Formula, Case, Functional, Theoretical band gap [eV]
Mo₃S₄Se₂, "2D form, under an in-plane biaxial strain of -0.5%", HSE06@PBE, 2.3